DFT results

* Al3Sc2SiGe (space group Cm): LDA volume 16.4 Å³ per atom
* Hg4KAs3 (space group P4/mmm): SevenNet-l3i5 (machine-learned potential) (remark: doubtful: it relaxed to a cell whose proportions differ from the given one's by over 8%) volume 26.4 Å³ per atom
* FeCu3Sb4Te4 (space group Pm): HSE06 (remark: not the ground state) volume 29.1 Å³ per atom
* ZnGa2Te4 (space group I-42m): r2SCAN volume 30.6 Å³ per atom
* RhAgCs2F6 (space group Fm-3m): HSE06 volume 17.9 Å³ per atom
* Pb4Cs4I3Cl9 (space group Pm): r2SCAN volume 37.4 Å³ per atom
* IrCs4S4 (space group C2/m): PBEsol (remark: not the ground state) volume 34.2 Å³ per atom
* Pb5S4Te (space group Immm): r2SCAN volume 28.3 Å³ per atom
* Ni6Nb5Ti (space group Immm): r2SCAN volume 14.0 Å³ per atom
* SnPdRh2 (space group I4/mmm): PBEsol volume 15.2 Å³ per atom
* Mg2InCuAl3Ge2 (space group Amm2): MS-PBEl volume 18.2 Å³ per atom
* Ca2HFCl2 (space group P-4m2): SevenNet-0+D3(BJ) (machine-learned potential) volume 16.7 Å³ per atom
* Al4Ca (space group Fmmm): r2SCAN volume 21.0 Å³ per atom
* Li2AgAsSe2S2 (space group Fmm2): PET-MAD-S 1.6 (machine-learned potential) volume 22.4 Å³ per atom
* MoBrCl3 (space group C2/m): rVV10 volume 24.3 Å³ per atom
* GaO (space group Immm): SevenNet-l3i5 (machine-learned potential) (remark: doubtful: it relaxed to a cell whose proportions differ from the given one's by over 8%) volume 14.5 Å³ per atom